monoclinic HfO<sub>2</sub>, substitutional Te on the O site, 4-coordinate O site, mean O–Hf bond length 2.20 Å, spin-only moments 0 μB (charge +6) and 1 μB (charge +5) by DD-r2SCAN + one-dimensional multiphonon theory with HSE06 coupling (remark: it has rearranged away from the named sites; one charge is never the lowest (negative U); an unsure charge correction; one vibration describes it poorly; the host also self-traps holes; the repulsion is overstated; such values missed their lab check badly, and real capture can be far faster) -> direct NMP hole capture cross section, 300 K, charge state +5 6.5e-24 cm²
β-Si<sub>3</sub>N<sub>4</sub>, substitutional C on the Si site neighboring a H interstitial defect, N↑ − N↓ equivalent to 1 μB at q = -2 and 0 μB at q = -3, higher-lying local minimum at q = -3 by HSE06 + one-dimensional multiphonon theory (remark: it has rearranged away from the named sites; one charge is never the lowest (negative U); from an extrapolated curve; other routes probably dominate; depends on where the coupling is taken; such values missed their lab check badly, and real capture can be far faster) -> direct NMP hole capture cross section, 300 K, charge state -3 6.2e-21 cm², direct NMP hole capture cross section, 150 K, charge state -3 7.2e-21 cm², direct NMP hole capture cross section, 450 K, charge state -3 1.2e-20 cm², direct multiphonon hole capture coefficient at 300 K for the defect in charge state -3 7.2e-14 cm³/s, thermal activation energy of σ<sub>p</sub> near 300 K, hole capture by the defect in charge state -3 0.02 eV